amorphous In-Zn mixed oxide with a molar In-to-Zn ratio of 1:3, O atom (bonded to 2 In and 2 Zn; 3.87 Å from the defect) at an O vacancy holding one H (charge -1; as H on metal; the missing O was bonded to 1 In and 3 Zn; nearest metals Zn at 2.0 Å, Zn at 2.1 Å, Zn at 2.4 Å, In at 2.5 Å and Zn at 3.1 Å)
functional: r2SCAN meta-GGA
remark: such values missed their lab check; a learned potential made the glass; it may ionize in a larger cell; metals trap two of the electrons, and in HSE06 such forms are almost never as stable as charge +1; includes a lasting rearrangement of the glass
NQCC C_Q for ¹⁷O: 3.47 MHz
EFG tensor asymmetry: 0.57

amorphous phase of In-Ga-Zn-O with 1:3:6 cation stoichiometry, O atom (bonded to 1 Ga and 2 Zn; to 2 Ga and 2 Zn without the defect; 1.87 Å from the defect) at interstitial H (charge -1; as a hydroxyl; nearest metals Ga at 2.3 Å, Zn at 2.4 Å, Zn at 2.5 Å, Zn at 2.6 Å and Zn at 2.6 Å)
functional: LAK on r²SCAN geometries
remark: such values missed their lab check; a learned potential made the glass; metals trap two of the electrons, and in HSE06 such forms are almost never as stable as charge +1; includes a lasting rearrangement of the glass
NQCC C_Q for ¹⁷O: 4.38 MHz

amorphous In-Ga oxide (In:Ga = 1:5), O atom (bonded to 1 In and 2 Ga; 3.42 Å from the defect) at interstitial H (charge -1; as H on metal; nearest metals Ga at 1.6 Å, Ga at 2.6 Å, Ga at 3.1 Å, Ga at 3.2 Å and Ga at 3.3 Å)
functional: HSE06 on r²SCAN geometries
remark: such values missed their lab check; a learned potential made the glass; usually not the lowest form at this charge
NQCC C_Q for ¹⁷O: 7.03 MHz

amorphous phase of In-Ga-Zn-O with 2:1:1 cation stoichiometry, O atom (bonded to 1 In, 1 Ga and 2 Zn; 2.95 Å from the defect) at an O vacancy holding one H (charge -1; as H on metal; the missing O was bonded to 1 Ga and 2 Zn; nearest metals Zn at 1.6 Å, Ga at 1.6 Å, Zn at 2.2 Å, Zn at 2.6 Å and In at 3.3 Å)
functional: HSE06 on r²SCAN geometries
remark: such values missed their lab check; a learned potential made the glass; the structure isn't a minimum in HSE06; it may ionize in a larger cell; metals trap two of the electrons, and in HSE06 such forms are almost never as stable as charge +1
NQCC C_Q for ¹⁷O: 2.83 MHz

amorphous In-Ga mixed oxide with a molar In-to-Ga ratio of 1:2, O atom (bonded to 1 In and 2 Ga; to 1 In and 3 Ga without the defect; 3.02 Å from the defect) at interstitial H (charge +1; as a hydroxyl; nearest metals Ga at 2.4 Å, Ga at 2.4 Å, Ga at 2.7 Å, Ga at 2.8 Å and Ga at 3.0 Å)
functional: LAK on r²SCAN geometries
remark: such values missed their lab check; a learned potential made the glass; includes a lasting rearrangement of the glass
NQCC C_Q for ¹⁷O: -2.62 MHz

InGaZnO4 in a low-density amorphous state at 5.24 g/cm³, O atom (bonded to 1 In and 2 Ga; 3.00 Å from the defect) at an O vacancy holding one H (charge +1; as H on metal; the missing O was bonded to 1 In and 2 Zn; nearest metals In at 1.9 Å, Zn at 2.2 Å, Zn at 2.3 Å, Zn at 3.3 Å and In at 4.1 Å)
functional: LAK on r²SCAN geometries
remark: such values missed their lab check; a learned potential made the glass; includes a lasting rearrangement of the glass
NQCC C_Q for ¹⁷O: 4.55 MHz

amorphous In-Ga-Zn oxide (In:Ga:Zn = 4:1:1), O atom (bonded to 4 In at 2.11 to 2.31 Å), defect-free, quenched sample 2
functional: LAK on r²SCAN geometries
remark: such values missed their lab check; a learned potential made the glass
NQCC C_Q for ¹⁷O: -2.26 MHz

amorphous phase of In-Ga-Zn-O with 4:2:3 cation stoichiometry, O atom (bonded to 3 In; 2.53 Å from the defect) at interstitial H (charge +1; as a hydroxyl; nearest metals In at 2.6 Å, In at 2.6 Å, In at 2.7 Å, Ga at 2.8 Å and In at 3.0 Å)
functional: r2SCAN meta-GGA
remark: such values missed their lab check; a learned potential made the glass
NQCC C_Q for ¹⁷O: 5.72 MHz
EFG tensor asymmetry: 0.30

amorphous In-Zn mixed oxide with a molar In-to-Zn ratio of 5:1, O atom (bonded to 2 In and 2 Zn; 3.70 Å from the defect) at interstitial H (charge +1; as a hydroxyl; nearest metals In at 2.4 Å, Zn at 2.5 Å, In at 2.6 Å, Zn at 2.9 Å and In at 3.2 Å)
functional: HSE06 on r²SCAN geometries
remark: such values missed their lab check; a learned potential made the glass
NQCC C_Q for ¹⁷O: 3.26 MHz

amorphous phase of In-Ga-Zn-O with 3:2:1 cation stoichiometry, O atom (bonded to 2 In, 1 Ga and 1 Zn; 2.69 Å from the defect) at interstitial H (charge +1; as a hydroxyl; nearest metals Ga at 2.4 Å, In at 2.6 Å, In at 2.9 Å, In at 2.9 Å and In at 3.1 Å)
functional: LAK on r²SCAN geometries
remark: such values missed their lab check; a learned potential made the glass; includes a lasting rearrangement of the glass; the sign means little, as η is near 1
NQCC C_Q for ¹⁷O: -2.48 MHz

amorphous In-Ga oxide (In:Ga = 1:1), O atom (bonded to 3 Ga; 2.46 Å from the defect) at an O vacancy holding one H (charge +1; as H on metal; the missing O was bonded to 2 In and 2 Ga; nearest metals In at 2.2 Å, Ga at 2.4 Å, Ga at 2.4 Å, In at 2.8 Å and Ga at 3.4 Å)
functional: r2SCAN meta-GGA
remark: such values missed their lab check; a learned potential made the glass
NQCC C_Q for ¹⁷O: 6.64 MHz
EFG tensor asymmetry: 0.51

amorphous phase of In-Ga-Zn-O with 3:1:2 cation stoichiometry, O atom (bonded to 2 In and 1 Ga; 3.29 Å from the defect) at an O vacancy (charge +2; the missing O was bonded to 1 In, 1 Ga and 2 Zn; nearest metals Zn at 2.6 Å, Zn at 2.9 Å, Ga at 3.1 Å, In at 3.1 Å and In at 3.4 Å)
functional: LAK on r²SCAN geometries
remark: such values missed their lab check; a learned potential made the glass; includes a lasting rearrangement of the glass
NQCC C_Q for ¹⁷O: 4.46 MHz